First-principles data

r²SCAN+rVV10 predicts that NH3 adsorbed on bare monoclinic HfO2(-111) (coverage 0.76 per nm², intact) has a deformation energy of the surface of 0.20 eV, a deformation energy of the adsorbate of 0.01 eV, an interaction energy of the deformed adsorbate and surface of -1.64 eV, a nonlocal dispersion term of the adsorption energy of -0.16 eV, a zero-point energy change on adsorption of 0.13 eV and a highest harmonic wavenumber of the adsorbate of 3578 cm-1. r²SCAN+rVV10 predicts that SF₆ adsorbed on silicon (100)-(2×1) with one NH₂ and one H on every dimer, the NH₂ groups lined up on the same side of the row (molecularly adsorbed at 0.85 per nm²) (remark: at best metastable, as a reacted form is lower in r2SCAN+rVV10) has a deformation energy of the surface of 0.00 eV, a deformation energy of the adsorbate of 0.00 eV, an interaction energy of the deformed adsorbate and surface of -0.23 eV and a nonlocal dispersion term of the adsorption energy of -0.19 eV. r²SCAN+rVV10 predicts that MgCp2 adsorbed on bare Ru(0001) (molecularly adsorbed at 0.99 per nm²) (remark: partly dissociated, with a bond stretched by over 18%) has a deformation energy of the surface of 0.32 eV, a deformation energy of the adsorbate of 4.31 eV, an interaction energy of the deformed adsorbate and surface of -7.44 eV and a nonlocal dispersion term of the adsorption energy of -1.15 eV. r²SCAN+rVV10 predicts that Ta(NtBu)(NEt2)3 adsorbed on β-Si3N4(0001) with 6.0 NH2 and 6.0 NH per nm² (molecularly adsorbed at 0.67 per nm²) has a deformation energy of the surface of 0.02 eV, a deformation energy of the adsorbate of 0.09 eV, an interaction energy of the deformed adsorbate and surface of -1.05 eV and a nonlocal dispersion term of the adsorption energy of -0.78 eV. r²SCAN+rVV10 gives MgCp2 adsorbed on amorphous SiO2 with 4.1 Si-CH3 per nm² (molecularly adsorbed at 0.69 per nm²) (remark: one small patch, and a learned potential made the glass) a deformation energy of the surface of 0.04 eV, a deformation energy of the adsorbate of 0.03 eV, an interaction energy of the deformed adsorbate and surface of -0.57 eV and a nonlocal dispersion term of the adsorption energy of -0.44 eV. r²SCAN+rVV10 predicts that BCl₃ on clean Ge(100)-p(2×2) with buckled dimers (molecularly adsorbed at 0.78 per nm²) (remark: partly dissociated, with a bond stretched by over 18%; at best metastable, as a reacted form is lower in r2SCAN+rVV10) has a deformation energy of the surface of 0.49 eV, a deformation energy of the adsorbate of 2.30 eV, an interaction energy of the deformed adsorbate and surface of -3.78 eV, a nonlocal dispersion term of the adsorption energy of -0.31 eV, a zero-point energy change on adsorption of -0.02 eV and a highest harmonic wavenumber of the adsorbate of 808 cm-1. r²SCAN+rVV10 gives TaCl5 adsorbed on hydroxylated monoclinic ZrO2(-111), with 4.5 bridging OH per nm² (coverage 0.75 per nm², intact) (remark: a bond of the surface opens) a deformation energy of the surface of 2.88 eV, a deformation energy of the adsorbate of 1.54 eV, an interaction energy of the deformed adsorbate and surface of -7.37 eV, a nonlocal dispersion term of the adsorption energy of -0.63 eV, a zero-point energy change on adsorption of 0.02 eV and a highest harmonic wavenumber of the adsorbate of 370 cm-1. r²SCAN+rVV10 predicts that adsorbed H₂S on a bare α-Al₂O₃ (0001) surface (molecularly adsorbed at 0.73 per nm²) (remark: at best metastable, as a reacted form is lower in r2SCAN+rVV10) has a deformation energy of the surface of 0.27 eV, a deformation energy of the adsorbate of 0.01 eV, an interaction energy of the deformed adsorbate and surface of -1.30 eV, a nonlocal dispersion term of the adsorption energy of -0.15 eV, a zero-point energy change on adsorption of 0.09 eV and a highest harmonic wavenumber of the adsorbate of 2677 cm-1.